intermetallic ZrCu5Al7 (No. 44) by r2SCAN meta-GGA -> elastic stiffness C11 236 GPa, elastic stiffness C12 79.6 GPa, elastic stiffness C13 62.3 GPa, elastic stiffness C22 246 GPa, elastic stiffness C23 71.8 GPa, elastic stiffness C33 274 GPa
BaZnSe2 (barium zinc selenide) (No. 62) by r2SCAN+rVV10 -> elastic stiffness C44 23.4 GPa, elastic stiffness C55 17.9 GPa, elastic stiffness C66 22.1 GPa
Nb2Ga3 (Fdd2) by r2SCAN meta-GGA -> elastic stiffness C11 271 GPa, elastic stiffness C12 97.3 GPa, elastic stiffness C13 110 GPa, elastic stiffness C22 281 GPa, elastic stiffness C23 108 GPa, elastic stiffness C33 231 GPa
intermetallic YScNi2Al (No. 44) by r2SCAN meta-GGA -> elastic stiffness C11 169 GPa, elastic stiffness C12 76.1 GPa, elastic stiffness C13 87.4 GPa, elastic stiffness C22 184 GPa, elastic stiffness C23 61.8 GPa, elastic stiffness C33 148 GPa
Ca3Ga2O6 (calcium gallium oxide) (No. 139) by r2SCAN meta-GGA -> elastic stiffness C11 198 GPa, elastic stiffness C12 176 GPa, elastic stiffness C13 68.7 GPa, elastic stiffness C33 247 GPa, elastic stiffness C44 61.0 GPa, elastic stiffness C66 121 GPa
CeBr2Cl2 (No. 13) by r2SCAN+rVV10 -> elastic stiffness C11 14.8 GPa, elastic stiffness C12 7.2 GPa, elastic stiffness C13 6.8 GPa, elastic stiffness C22 13.9 GPa, elastic stiffness C23 6.4 GPa, elastic stiffness C33 24.1 GPa
LaPtGaSi (Cmcm) by r2SCAN meta-GGA -> elastic stiffness C11 182 GPa, elastic stiffness C12 76.2 GPa, elastic stiffness C13 54.2 GPa, elastic stiffness C22 191 GPa, elastic stiffness C23 77.3 GPa, elastic stiffness C33 200 GPa
Y5Se2S5 (C2/m) by r2SCAN meta-GGA -> elastic stiffness C46 1.0 GPa
Cu2MgS2 (P-3m1) by r2SCAN meta-GGA -> elastic stiffness C11 143 GPa, elastic stiffness C12 72.6 GPa, elastic stiffness C13 56.5 GPa, elastic stiffness C33 161 GPa, elastic stiffness C44 43.2 GPa, elastic stiffness C14 3.9 GPa
intermetallic PdAu4 (No. 12) by r2SCAN meta-GGA (remark: elastically unstable) -> elastic stiffness C11 238 GPa, elastic stiffness C12 119 GPa, elastic stiffness C13 133 GPa, elastic stiffness C22 232 GPa, elastic stiffness C23 107 GPa, elastic stiffness C33 238 GPa
Ga2(SO4)(TeO3)(OH)2 (P21/m) by r2SCAN+rVV10 -> elastic stiffness C44 17.6 GPa, elastic stiffness C55 29.5 GPa, elastic stiffness C66 42.2 GPa, elastic stiffness C15 -14.5 GPa, elastic stiffness C25 -5.1 GPa, elastic stiffness C35 -22.4 GPa
type-IV clathrate silicon (No. 191) by r2SCAN meta-GGA -> elastic stiffness C11 146 GPa, elastic stiffness C12 48.1 GPa, elastic stiffness C13 46.2 GPa, elastic stiffness C33 136 GPa, elastic stiffness C44 51.0 GPa
ZrCoGe (Pnma) by r2SCAN meta-GGA -> elastic stiffness C11 258 GPa, elastic stiffness C12 80.0 GPa, elastic stiffness C13 94.0 GPa, elastic stiffness C22 219 GPa, elastic stiffness C23 130 GPa, elastic stiffness C33 263 GPa
SnSb2Te3 (No. 164) by r2SCAN+rVV10 -> elastic stiffness C11 60.5 GPa, elastic stiffness C12 35.5 GPa, elastic stiffness C13 25.1 GPa, elastic stiffness C33 37.2 GPa, elastic stiffness C44 6.4 GPa, elastic stiffness C14 -4.3 GPa
PtCuAu2 (P4mm) by r2SCAN meta-GGA -> elastic stiffness C11 239 GPa, elastic stiffness C12 143 GPa, elastic stiffness C13 168 GPa, elastic stiffness C33 191 GPa, elastic stiffness C44 50.8 GPa, elastic stiffness C66 38.5 GPa
ScRh6Si4 (P-6m2) by r2SCAN meta-GGA -> elastic stiffness C11 344 GPa, elastic stiffness C12 147 GPa, elastic stiffness C13 183 GPa, elastic stiffness C33 309 GPa, elastic stiffness C44 108 GPa